| Formula | Space group | System | Functional | Result |
|---|---|---|---|---|
| Ta2O5(010) slab | Pmmn | thickness t = 13.0 Å | GGA-PBEsol | γ_surf 0.74 J/m2 |
| ferroelectric LiTaO3 | R3c | (11-20) surface, 10.3 Å film | GGA-PBEsol | electron affinity χ 3.25 eV |
| GaAl5N6 | - | thin film exposing the (10-10) face, film thickness ca. 9 Å, Miller–Bravais indices {11-20} in the hexagonal parent, B substitution at the outermost Al positions | optB88-vdW | electron affinity χ 3.15 eV |
| Nb4W2TaMo3 | Amm2 | - | PET-OMat-S (machine-learned potential) | formation energy per atom -0.05 eV/atom |